r2SCAN+rVV10 predicts that the reaction Si-O + H2S → Si-SH + H-O of one molecule with one Si-O bond in borophosphosilicate glass with a 3:2:14 molar ratio of boron to phosphorus to silicon (model composition Si₂₈B₆P₄O₇₅) (at the saddle point for breaking one 1.62 Å bond between the attacked Si (bonded to 4 O) and the leaving O (bonded to 2 Si, bond angle 144°), selected for its low transition state) (remark: the glass is a bond-switching model) has a q_Bader(attacked Si) of 3.15 e, a partial charge (Bader) on the leaving O of -1.53 e, a Bader charge on the S atom of the molecule of -0.45 e and an AIM charge on the hydrogen atom being transferred of 0.43 e. PBEsol on r2SCAN geometries predicts that Cr diffusing by the vacancy mechanism in cubic ruthenium monosilicide (RuSi) (space group #221) (Si-site substitutional–vacancy pair, vacancy also on the Si site) (remark: not checked against measurements) has a solute–vacancy binding enthalpy at 0 K (positive when the pair is bound) of 0.00 eV. r2SCAN gives V_O near the orthorhombic HfO₂(100)/amorphous SiO₂ interface (in orthorhombic HfO₂, 0.3 Å from interface 1) (remark: one site in one model; includes a wider rearrangement of the stack; the same calculation in HSE06 missed its lab check) an Et − EV (+2/0, o-HfO₂) of 3.01 eV. DD-PBE0 on HSE06 geometries gives Mg on Al's site next to Y on Al's site in α-Al2O3 (space group R-3c) (charge +2, spin 3/2, about C1 symmetry, nucleus: Al with 6 O at 1.83 to 2.00 Å, 1.89 Å from the atom with the most spin) (remark: the isotropic part lacks core polarization) an a_iso(²⁷Al) of -8.98 MHz and a ²⁷Al anisotropic hyperfine constant b (A∥ = a + 2b) of 0.39 MHz. r2SCAN gives a defect pair of a substitutional Al impurity at the Hf site and a substitutional Y impurity at the Hf site (AlHf–YHf) in HZO (HfZrO₄) (space group #7) (ferroelectric orthorhombic phase with alternating (001) planes of Hf and Zr, q = -2) a q_Bader(O) for one atom 1.2 Å from the defect center of -1.40 e, a q_Bader(O) for one atom 1.4 Å from the defect center of -1.43 e, a q_Bader(O) for one atom 2.3 Å from the defect center of -1.39 e, a mean Bader charge on 2 O atoms at 2.8 Å from the defect centre of -1.36 e, a q_Bader(Zr) for one atom 2.9 Å from the defect center of 2.65 e and a mean Bader charge on 2 O atoms at 2.9 Å from the defect centre of -1.40 e. DD-PBE0 on HSE06 geometries gives W on Hf's site in HfO2 (space group Pca21) (charge -1, spin 3/2, about C1 symmetry, nucleus: Hf with 7 O at 2.05 to 2.27 Å, 3.4 Å from the atom with the most spin) (remark: the electron may be partly the host's own) a Voronoi atomic spin population ρ of 0.011 electrons. r2SCAN+rVV10 predicts that a Pd interstitial (Pdᵢ) in rhombohedral antimony telluride has a Bader charge of the Pd atom in charge state 0 of -0.13 e. harmonic transition-state theory on RPBE//rev-vdW-DF2 gives Co(CO)₂(NO)* → Co(CO)₂* + NO* on Co(0001) (remark: a ligand is bound by another atom than usual) a decadic logarithm of the forward rate coefficient in s⁻¹ at 200 °C of 12.4, a decadic logarithm of the forward rate coefficient in s⁻¹ at 300 °C of 12.4 and a decadic logarithm of the forward rate coefficient in s⁻¹ at 400 °C of 12.5. rev-vdW-DF2 with spin-orbit coupling predicts that a MoSe₂ multilayer of 5 layers stacked AbA/CaC/BcB/CaC/AbA from the bottom up (stacking written from the bottom layer up, anion sites capitalized) (remark: not checked against measurements) has a valence band maximum at the Γ point with respect to the top-surface vacuum level of -5.270 eV, a wavefunction weight on layer 1 from the bottom at the valence band edge Ev of 9 %, a wavefunction weight on layer 2 from the bottom at the valence band edge Ev of 27 %, a wavefunction weight on layer 3 from the bottom at the valence band edge Ev of 28 %, a wavefunction weight on layer 4 from the bottom at the valence band edge Ev of 27 % and a wavefunction weight on layer 5 from the bottom at the valence band edge Ev of 9 %. r2SCAN+rVV10 gives the reaction Ga (adatom) + As (top layer) → Ga (top layer) + As (adatom) (an adatom's exchange into the top layer) on clean Si(001)-(2×1) surface with As as the topmost atomic layer (2.36 nm² supercell) (remark: not checked against measurements) an activation energy of 1.56 eV and a reverse reaction barrier of 1.21 eV. LAK on r2SCAN geometries predicts that a Zn atom (bonded to 4 O; 3.32 Å from the defect) at an O vacancy (charge 0; the missing O was bonded to 1 In and 3 Zn; nearest metals Zn at 1.6 Å, Zn at 2.1 Å, Zn at 2.3 Å, In at 2.6 Å and Zn at 3.3 Å) in amorphous In-Zn oxide (In:Zn = 1:5) (remark: such values missed their lab check; a learned potential made the glass) has a C_Q(⁶⁷Zn) of 21.0 MHz. r2SCAN+rVV10 predicts that a wurtzite-type ZnO(0001) capacitor with C-terminated TaC(111) electrodes at zero bias (8-cation-layer film, NaCl-type TaC coherently strained to it, single domain, atomically abrupt interfaces, polarization pointing from layer 1 to the last layer) (remark: not checked against measurements) has a DOS at the Fermi level in cation layer 1 of 0.044 per eV per cation, a DOS at the Fermi level in cation layer 2 of 0.040 per eV per cation, a DOS at the Fermi level in cation layer 3 of 0.022 per eV per cation, a DOS at the Fermi level in cation layer 4 of 0.0095 per eV per cation, a DOS at the Fermi level in cation layer 5 of 0.0033 per eV per cation and a DOS at the Fermi level in cation layer 6 of 0.0011 per eV per cation. PBEsol on rescaled r2SCAN geometries predicts that a self-supporting film (orientation (112), thickness 0.2 nm) of tetragonal diplatinum silicide (Pt₂Si) (space group #139) (1 monolayer, 300 K, transport along [1-10]) (remark: not checked against measurements) has a ballistic conductance per unit width of 3.03 G₀/nm, a Sharvin conductance per unit cross section GSh/A of 1.16 ×10¹⁵ S/m², a ballistic conductance per unit area relative to bulk of 2.13 and an electrical conductivity normalized to the bulk value for the same constant relaxation time of 2.15. ωB97M-V/C-PCM//B3LYP-D4 gives the aqueous cleavage of the Si-O bond of Si-OH at a corner of the cube Si8O12, whose other corners bear H (a cluster model of SiO2) by F⁻ (extra explicit waters: 3, etchant: 1 M, mechanism: associative) (remark: this method missed its lab check) a relative Gibbs energy of the pre-reactive complex (25 °C, separated reactants as zero) of 17.4 kJ mol⁻¹, a first transition-state free energy referenced to the reactants at infinite separation (silicon–fluorine bond formation, 25 °C) of 45.6 kJ mol⁻¹, a G_rel of the intermediate (adduct, 25 °C, separated reactants as reference) of 17.1 kJ mol⁻¹, a G(TS2) − G(separated reactants) for the Si–O bond-breaking step at 25 °C of 109.1 kJ mol⁻¹ and a Gibbs energy ΔG of the post-reactive complex relative to the reactants at infinite separation (25 °C) of 98.7 kJ mol⁻¹. HSE06 + one-dimensional multiphonon theory gives a defect pair of a substitutional Sn impurity at the Ga site and a F interstitial (Sn_Ga–Fᵢ) in monoclinic IGZO (InGaZnO₄) (space group #10) (ordered cation arrangement, net magnetization 1 μB (q = +1), 0 μB (q = 0)) (remark: one vibration describes it poorly; other routes probably dominate; such values missed their lab check badly, and real capture can be far faster) a direct multiphonon-emission cross section for conduction-band electron capture at 300 K, q = +1 of 5e-16 cm², a direct multiphonon-emission cross section for conduction-band electron capture at 150 K, q = +1 of 4.9e-16 cm², a direct multiphonon-emission cross section for conduction-band electron capture at 450 K, q = +1 of 4.5e-16 cm², a direct multiphonon electron capture coefficient at 300 K for the defect in charge state +1 of 1.2e-08 cm³/s and an Eσ for electron capture near 300 K, initial charge state q = +1 of 0.00 eV. DLPNO-CCSD(T)/CBS//B3LYP-D4 plus ωB97M-V/SMD solvation predicts that the aqueous cleavage of the Si-O bond of Si(OH)F2-OSiH3 (a cluster model of SiO2) by water (no further explicit waters, etchant at 1 mol/L, associative path) (remark: this method missed its lab check) has a Gibbs energy of activation at 25 °C taken as the largest increase from the reactants or any preceding minimum of 131.5 kJ mol⁻¹ and a log10 of the reaction rate per bond in 1/s from the Eyring equation for pure water at 25 °C of -10.2.